Simulation summary

Q: What does BEEF-vdW on rev-vdW-DF2 geometries give for an ordered monolayer of the phosphonic acid C8H19O3P (R-PO(OH)2 → RPO3* + H2, R = octyl) on bare Al(111) surface (3.63 molecules per nm², 1 per cell) (remark: this kind of calculation missed its lab check; such changes were mostly too negative; a thicker slab binds a little more weakly)?
A: The WF shift vs. uncoated substrate is -1.03 eV.

Q: What does r2SCAN give for an In atom (bonded to 5 O; 3.95 Å from the defect) at interstitial H (charge +1; as a hydroxyl; nearest metals Zn at 2.5 Å, In at 2.6 Å, In at 2.7 Å, In at 3.1 Å and Zn at 3.1 Å) in amorphous In-Zn oxide (In:Zn = 2:1) (remark: such values missed their lab check, which had only other elements; a learned potential made the glass; includes a lasting rearrangement of the glass)?
A: The ¹¹⁵In C_Q is 252 MHz and the electric field gradient asymmetry parameter is 0.66.